First-principles data

formula, space group, case, method, remark, total magnetization of the cell [Bohr magnetons], largest local spin magnetic moment μ_spin [Bohr magnetons]
Ag1 Ba1 In1 P2, "C2/m, monoclinic", "neutral V_In, 30-atom simulation cell", SCAN+rVV10, -, 0.932, 0.176
CaAl2O4, P21/m, "Fe substituting for Al (site 1 of 2), 1 in 8", DFT-PBEsol, -, 5, 3.829
Sc4In3N7, Immm, "neutral Sc vacancy (site 2 of 2), 28-atom cell", DFT (LDA), "doubtful: the moment doesn't fit the electron count, so bands are partly filled on this k-mesh", 0.769, 0.150
Mn1 O4 Pd1, "P21/c, monoclinic", "neutral V_Pd, 36-atom simulation cell", r2SCAN+rVV10, "doubtful: the moment doesn't fit the electron count, so bands are partly filled on this k-mesh", 0.850, 2.478
Cu2MnZrS4, Fmm2, "neutral H interstitial, 32-atom cell", DFT-PBEsol, -, 1, 3.910
Ca5MnSe6, C2/m, "Br substituting for Se (site 2 of 2), 1 in 18", DFT-r2SCAN, "doubtful: the moment doesn't fit the electron count, so bands are partly filled on this k-mesh", 14.2, 4.580
As1 Br1 Cd3 Cl2, "Pm, monoclinic", "neutral V_Cl (2-fold site), 28-atom simulation cell", r2SCAN+D4, -, 1, 0.147
alpha-nickel molybdate, -, "Be_Ni (site 1 of 2), 1-in-4 replacement", r2SCAN+rVV10, -, 6, 1.661